Simulation summary

Within r2SCAN, interstitial O next to a vacancy of Al in Al3Ni [Pnma] (vacancy on the 8d Al site) (remark: not checked against measurements; a lower pair with a displaced host atom isn't counted; only metastable, as the same atoms are lower as a pair) is found to have a formation energy relative to the most stable O site in the extreme Al-rich limit, where a native defect has zero formation energy of 2.68 eV, a formation energy relative to the most stable O site in the extreme Ni-rich limit, where a native defect has zero formation energy of 1.11 eV and a formation energy above that of the most favorable O site, for chemical potentials at the middle of their allowed range of 1.43 eV. Within optB88-vdW//rev-vdW-DF2, the reaction Ni(iPr-amd)* → Ni(CH3CH(CH3)NC(CH3)NC(CH3)CH3)* + H* on Al-terminated NiAl(100) (iPr-amd: N,N'-diisopropylacetamidinate) (remark: this method puts whole depositions too far uphill) is found to have a ΔE$_{rxn}$ (species adsorbed separately) of -0.22 eV. Within harmonic transition-state theory on r2SCAN+rVV10//rev-vdW-DF2, the elementary step Ir(acac)(CO)$_2$(ads) → Ir(acac)(CO)(ads) + CO(ads) on CH$_3$-precovered Ir(211) (6.6 CH$_3$/nm²) (1.82 nm² cell, acac: acetylacetonate) (remark: the same calculation in rev-vdW-DF2 missed its lab check on clean surfaces' barriers; may be too fast, as any rise to the separated fragments isn't counted) is found to have a log10 of the forward rate coefficient in s⁻¹ at 200 °C of 12.1, a log10 of the forward rate coefficient in s⁻¹ at 300 °C of 12.3, a log10 of the forward rate coefficient in s⁻¹ at 400 °C of 12.3 and a log10 of the probability of reaction per impinging gas molecule at 300 °C, provided the layer does not block it of 0.0. Within PBEsol ΔSCF on r2SCAN+rVV10 geometries, a C atom (bonded to 3 H and C; one of 3 alike) of intact adsorbed dicobalt hexacarbonyl tert-butylacetylene on clean m-ZrO$_2$(-111) (coverage 0.75 per nm²) (remark: not checked against measurements; at best metastable, as a reacted form is lower) is found to have a core-level C 1s binding-energy shift (relative to C bonded to 3 H and C in gaseous CCTBA) of -1.15 eV.